Computed values

Ge1 S2 Se4 Sn2, nanosheet by DFT-LDA (remark: doubtful: it includes the strain energy of another functional's geometry) => ΔE_mix vs. isostructural 2D Sn3S2Se4 and 2D Ge3S2Se4 13.18 meV/atom